Calculated properties

Compound	Space group	Case	Functional	Remark	Calculated band gap [eV]	experiment
CO2	#180	-	HSE03	-	8.24	-
AlB6N6Sb	#42	-	PBE+D3(BJ)	-	0.00	-
LiSbSe2	#8	(001)-plane biaxial strain: +1.5%	B3LYP	doubtful: the step to a band edge, which was taken from another method's bands, may not hold here	0.82	-
ordered Hg0.5Zn0.5I2	-	2D slab	HSE06@PBE	-	1.89	-
ordered PbHf0.5Ti0.5O3	#107	pressurized to 5 GPa	HSE03	-	3.25	-
LaAgO2	R-3m	-	r2SCAN meta-GGA	-	3.31	-
MgZnO2	P-4m2	+2% biaxial strain in the (001) plane, other dimensions held	DFT-LDA	-	1.94	Mg0.5Zn0.5O (alloy): band gap = 4.5 eV (film, metastable solid solution)
TaNbCN	Pm	-1.5% uniaxial strain along [100]	LAK	-	0.00	-
SnZn3Zr4O12	Im-3	on the lattice of SnZn3Ti4O12	DFT (PBEsol)	-	3.38	-
ordered LaTa0.5Nb0.5O4	#3	at the lattice parameters of Lu2TaNbO8	HSE06 hybrid DFT	-	5.20	-
β-InGaO3	-	-	HSE06@PBE	-	3.38	band gap = 3.3 eV (β-Ga2O3 type, approximate)
LiSbS2	#166	-	PBE+D2	-	0.96	-
InBi	#129	-	DFT (PBEsol)	-	0.00	-
ordered GeS0.25Se0.5Te0.25	#6	(001)-plane biaxial strain: -0.5%	HSE06@PBE	-	0.92	-
Ga2NSb	#156	-	revPBE+D3(BJ)	-	0.00	-
ordered Ge0.5Si0.5O2	#4	(001)-plane biaxial strain: +0.75%	HSE06@PBE	-	5.90	-